{"formula": "amorphous In-Ga-Zn oxide (In:Ga:Zn = 3:2:1)", "case": "interstitial H (charge 0; as H on metal; nearest metals Zn at 1.7 Å, Ga at 2.5 Å, In at 2.8 Å, Ga at 2.9 Å and In at 2.9 Å)", "xc": "r2SCAN", "remark": "not checked against measurements; a learned potential made the glass; this form is never the stable one in HSE06", "standard deviation of the whole ESR pattern from In, Ga and H hyperfine splittings [mT]": 17.6, "standard deviation of the whole ESR pattern from In, Ga and H hyperfine splittings (without the nucleus that adds most) [mT]": 9.6, "participation ratio of the spin (as a share of a cell of about 170 atoms)": 0.031}
{"formula": "amorphous oxide with a metal composition of In:Ga:Zn = 4:2:3", "case": "O atom (bonded to 3 In; to 4 In without the defect; 2.80 Å from the defect) at an O vacancy (charge +2; the missing O was bonded to 2 In, 1 Ga and 1 Zn; nearest metals Ga at 2.1 Å, In at 2.4 Å, In at 2.5 Å, Zn at 2.7 Å and In at 3.0 Å)", "xc": "LAK on r²SCAN geometries", "remark": "such values missed their lab check; a learned potential made the glass", "quadrupole coupling C_Q of ¹⁷O [MHz]": 4.53}
{"formula": "copper (100) surface, bare before adsorption, with 3.9 × 10¹⁴ O atoms/cm² adsorbed", "case": "reaction O(g) → O(surface), 1.01 nm^2 surface supercell", "xc": "r²SCAN+rVV10", "remark": "this method missed its lab check", "mean reaction energy (from zero up to this coverage) [eV]": -5.16}
{"formula": "gaseous dimethoxydimethylsilane (SiMe2(OMe)2)", "case": "C atom (bonded to 3 H and Si; one of 2 alike), isolated molecule", "xc": "r²SCAN ΔSCF on r²SCAN+rVV10 geometries", "core-level C 1s binding energy (from the vacuum level, calibrated to one measured line) [eV]": 289.92, "core-level C 1s binding-energy shift (relative to C bonded to 4 H in gaseous CH4) [eV]": -0.92, "initial-state part of the C 1s shift (relative to C bonded to 4 H in gaseous CH4) [eV]": -0.15, "final-state (screening) part of the C 1s shift (relative to C bonded to 4 H in gaseous CH4) [eV]": -0.77}
{"formula": "OH⁺ + TiF(OH)2 + 2e⁻ fragmentation channel of gas-phase TiF(OH)3 under electron impact", "xc": "ωB97M-V//ωB97X-D3(BJ)", "remark": "not checked against measurements", "thermochemical threshold energy at 0 K [eV]": 17.34}
{"formula": "InGaZnO4", "sg": "#10", "case": "N_{O}–Al_{Zn} center, ordered-cation model, ground-state structure for each q", "xc": "HSE06", "remark": "not checked against measurements", "relaxation volume (charge +1, Fermi level at the valence band top) [Å³]": -0.5, "relaxation volume (charge +1, Fermi level at the conduction band bottom) [Å³]": 3.1}
{"formula": "the reaction cyclo[CH(O)CHCHCHCH]* → CHCHCHCHCHO* on Ru(0001)", "xc": "RPBE//rev-vdW-DF2", "remark": "not checked against measurements", "reaction energy (each species adsorbed separately) [eV]": -0.43}
{"formula": "amorphous Al2O3 surface bearing 7.2 OH groups per nm²", "case": "reaction [C2H5O]* + Mo(NtBu)2(NMe2)2 → NMe2* + [C2H5O]Mo(NtBu)2(NMe2) (Mo(NtBu)2(NMe2)2 = bis(tert-butylimido)bis(dimethylamido)molybdenum) at a full inhibitor layer of ethanol (bound by EtOH + OH* → C2H5O* + H2O; 5.4 per nm²), less one molecule per cell,, in-plane cell area 1.11 nm², pressure of the gas 10 Pa", "xc": "transition-state theory on r²SCAN+rVV10", "remark": "not checked against measurements; from a constrained structure, not a true saddle; one patch of a glass that a learned potential made; the constraint may raise the top; the slab has a lower form; with estimated vibrations", "log10 of the reaction probability per collision (250 °C)": -20.1}
{"formula": "Ge (Fd-3m) doped with 1.85 at.% substitutional Sb (8.1×10²⁰ cm⁻³)", "case": "periodic dopants in charge state q = 0, undoped lattice parameters from r2SCAN, w/o SOC, CB edge taken as E_c(L)", "xc": "HSE06 on r²SCAN geometries", "remark": "this method missed its lab check; the sampled k-points may miss some valleys", "Fermi level above the valence band edge [eV]": 1.151, "rise of the absorption edge [eV]": 0.473, "optical effective mass of the electrons [m_e]": 0.175, "unscreened plasma energy [eV]": 2.52}
{"formula": "amorphous In-Zn oxide (In:Zn = 1:1)", "case": "Zn atom (bonded to 4 O; 3.70 Å from the defect) at interstitial H (charge -1; as a hydroxyl; nearest metals Zn at 2.2 Å, Zn at 2.4 Å, In at 2.6 Å, In at 2.6 Å and In at 2.7 Å)", "xc": "LAK on r²SCAN geometries", "remark": "such values missed their lab check; a learned potential made the glass; metals trap two of the electrons, and in HSE06 such forms are almost never as stable as charge +1; includes a lasting rearrangement of the glass", "quadrupole coupling C_Q of ⁶⁷Zn [MHz]": 12.0}
{"formula": "H at the coincidence interface of Mo(110) with Ta-terminated WC-type TaN(0001)", "case": "one solute atom per 1.05 nm², matched at 15:14 surface cells, rotated by 0.4°, TaN strained by 1.4% and -0.7%", "xc": "r2SCAN", "remark": "not checked against measurements; an idealized interface, with no sites tried inside the TaN; the host has moments that may be an artifact", "free-surface segregation energy from an interstitial site in bulk Mo (negative if bound) (solute on the Mo fracture surface) [eV]": -1.40}
{"formula": "diamond (C)", "case": "He_{i} migration, path: the lowest for long-range travel, charge 0", "xc": "HSE06", "remark": "the same calculation in r2SCAN missed its lab check", "lowest principal value of the saddle's elastic dipole less the ground state's orientation average (positive if it expands the crystal) [eV]": -13.2, "middle principal value of the saddle's elastic dipole less the ground state's orientation average (positive if it expands the crystal) [eV]": 11.1, "highest principal value of the saddle's elastic dipole less the ground state's orientation average (positive if it expands the crystal) [eV]": 11.1}
{"formula": "a free-standing (010) film of 6 cation layers cut from monoclinic (P21/c) HfO2", "case": "with 4 H2O taken up on each face per 26 Å² cell", "xc": "one-shot HSE06 on r²SCAN+rVV10 orbitals and geometries", "remark": "the same calculation in r2SCAN+rVV10 missed its lab check", "surface energy (mean of both faces, relative to the crystal and free H2O at 0 K) [J/m2]": -0.79, "energy change from the bare film (per H2O taken up, negative if favorable) [eV]": -0.914}
{"formula": "gas-phase dissociation AlMe(OSiH3)⁺ → AlMe + SiH3O⁺ (rearranged)", "xc": "ωB97M-V//ωB97X-D3(BJ)", "remark": "not checked against measurements", "dissociation energy at 0 K [eV]": 3.81}
{"formula": "beta-Ga2O3", "sg": "C2/m", "case": "N on O's site, on the O site with 3 Ga neighbours at a mean 1.87 Å, net spin 1 μB at charge +2 and 0 μB at charge +1, in a metastable form at charge +2", "xc": "HSE06", "remark": "one charge would lose its carrier to a band; from an extrapolated curve; such barriers missed their lab check, and real ones can be far lower", "Marcus capture barrier (electron capture at charge +2) [eV]": 1.80}
{"formula": "low-density amorphous SiO2 network", "case": "reaction Si-O + HF → Si-F + H-O of one molecule with one Si-O bond, single typical site: bond length 1.61 Å, Si under attack with 4 O neighbors, departing O with 2 Si neighbors and a bond angle of 146°", "xc": "r²SCAN on r²SCAN+rVV10 geometries", "remark": "the same calculation in r2SCAN+rVV10 missed its lab check on reaction energies; the glass is a bond-switching model; the attacked bond doesn't fully break", "reaction energy (from the free gas and the empty glass, negative if favourable) [eV]": 0.34}
{"formula": "the gas-phase dissociative ionization e⁻ + AsH3 → AsH2⁺ + H + 2 e⁻", "xc": "CCSD(T)//ωB97X-D3(BJ)", "thermochemical threshold energy at 0 K [eV]": 12.46}
{"formula": "gas-phase ion-pair formation e⁻ + C3F8 → n-C3F7⁺ + F⁻ + e⁻", "case": "parent molecule: octafluoropropane", "xc": "r²SCAN-D4//ωB97X-D3(BJ)", "remark": "not checked against measurements", "thermochemical threshold energy at 0 K [eV]": 11.05}
{"formula": "β-Si3N4", "sg": "#176", "case": "point defect Nb_{Si}, ground-state structure at each charge state q", "xc": "r2SCAN", "remark": "not checked against measurements", "relaxation volume (charge 0) [Å³]": 10.8}
{"formula": "the gas-phase ligand exchange ScCp3 + Al(CH3)3 → Sc(CH3)Cp2 + Al(CH3)2Cp", "xc": "ωB97M-V//ωB97X-D3(BJ)", "remark": "not checked against measurements", "reaction enthalpy at 298 K [kJ/mol]": 50.8, "Gibbs energy of reaction at 100 °C and 1 bar [kJ/mol]": 34.9, "Gibbs energy of reaction at 200 °C and 1 bar [kJ/mol]": 31.0, "Gibbs energy of reaction at 300 °C and 1 bar [kJ/mol]": 27.3, "Gibbs energy of reaction at 400 °C and 1 bar [kJ/mol]": 23.5}
{"formula": "gas-phase electron-impact dissociative ionization TeOF2 + e⁻ → O⁺ + TeF2 + 2e⁻", "xc": "B2GP-PLYP-D3(BJ)//ωB97X-D3(BJ)", "remark": "not checked against measurements", "thermochemical threshold energy at 0 K [eV]": 17.99}
{"formula": "Si–C bond cleavage by aqueous F⁻ in the low-k organosilicate cluster model Si(OSiH3)2(OH)-CH3", "case": "extra explicit waters: 3, etchant: 1 M, mechanism: associative", "xc": "ωB97M-V/SMD//B3LYP-D4", "remark": "this method missed its lab check; the change with temperature is unreliable", "Gibbs energy barrier at 80 °C (largest rise from the reactants or any minimum reached first) [kJ/mol]": 181.0, "log10 of the Eyring rate per bond in s⁻¹ (80 °C, 1 mol/L of etchant)": -13.9}
{"formula": "bcc Mo(211) under a thin melt-quenched SiO2 layer deposited with about 4 extra O atoms per nm²", "case": "layer with 43 atoms nm⁻², mean of 2 structures, cell cross-section 146 Å²", "xc": "r2SCAN", "remark": "not checked against measurements; a learned potential made the layer", "fraction of reflected electrons that keep their in-plane wavevector": 0.37, "fraction of electrons reflected into another band": 0.41}
{"formula": "gas-phase electron–AlH2Cl collision process yielding the AlH2⁺ fragment ion, a neutral Cl atom and 2 free electrons", "xc": "PBE0-D3(BJ)//ωB97X-D3(BJ)", "remark": "not checked against measurements", "thermochemical threshold energy at 0 K [eV]": 12.22}
{"formula": "second transition state (TS2) in the mechanism by which H3PO4 cleaves the Ge–O bond of GeCl(OH)2-OGeH3 (a cluster representing GeO2) in water", "case": "3 further explicit waters, etchant at 1 mol/L, associative path; at this point: H transfer", "xc": "B3LYP-D4/C-PCM", "Ge-O distance (bond to the leaving group) [Å]": 1.836, "magnitude of the imaginary frequency [cm-1]": 340}
{"formula": "ion-pair production in the gas phase (e + BCl2(AsH3) → AsH3⁺ + BCl2⁻ + e)", "xc": "CCSD(T)//ωB97X-D3(BJ)", "remark": "not checked against measurements", "thermochemical threshold energy at 0 K [eV]": 8.63}
{"formula": "reaction CO2* → CO* + O* on Si-terminated CoSi2(111) precovered with 3.6 CO per nm²", "case": "cell cross-section 1.12 nm^2", "xc": "harmonic transition-state theory on r²SCAN+rVV10//rev-vdW-DF2", "remark": "the same calculation in rev-vdW-DF2 missed its lab check on clean surfaces' barriers", "log10 of the forward rate constant in s⁻¹ (200 °C)": 3.8, "log10 of the forward rate constant in s⁻¹ (300 °C)": 5.6, "log10 of the forward rate constant in s⁻¹ (400 °C)": 6.9, "log10 of the backward rate constant in s⁻¹ (300 °C, per site at unit coverages)": 9.9}
{"formula": "tetragonal (P42/nmc) phase of ZrO2 doped with In on 6.25% of cation sites, with 1.56% of the O sites vacant for charge compensation", "case": "polar-phase (111) in-plane lattice, ε_∥ = +2%, this phase in its lowest-energy epitaxial orientation, single quasirandom Zr30In2O63 supercell", "xc": "PBEsol", "remark": "not checked against measurements; the tetragonal cell is distorted, and is tetragonal only on average", "mean optical permittivity": 5.44}
{"formula": "the gas-phase dissociative electron attachment e⁻ + As(tBu)Cl2 → As(tBu)Cl + Cl⁻", "xc": "CCSD(T)//ωB97X-D3(BJ)", "remark": "not checked against measurements", "thermochemical threshold energy at 0 K [eV]": -0.19}
{"formula": "cluster of 4 Au atoms on Co(0001)", "case": "most favorable adsorption geometry found, cluster unreacted with the surface", "xc": "RPBE", "remark": "the same calculation in r2SCAN+rVV10 missed its lab check; a larger cell may hold a lower, longer shape", "binding energy per atom against isolated adatoms (positive if bound) [eV]": 0.02, "energy to detach one atom as an isolated adatom [eV]": 0.00, "energy per atom relative to the bulk metal [eV]": -0.16, "binding energy per atom against free atoms (positive if bound) [eV]": 2.61, "energy to split into adsorbed clusters of 2 and 2 atoms [eV]": 0.10}
{"formula": "cyclo[CH(SiI2)CHCHCHCH] adsorbed on Si-terminated C49-TiSi2(021) (axes a < c < b)", "xc": "RPBE//rev-vdW-DF2", "remark": "the same calculation in rev-vdW-DF2 missed its lab check; some starts fell apart, so it may be short-lived", "formation energy (against HI(g), SiH4(g), CH4(g) and H2(g)) [eV]": 5.84}
{"formula": "gas-phase dissociative electron attachment e⁻ + BMe2F → BMeF⁻ + CH3", "xc": "B2GP-PLYP-D3(BJ)//ωB97X-D3(BJ)", "remark": "not checked against measurements", "thermochemical threshold energy at 0 K [eV]": 4.19}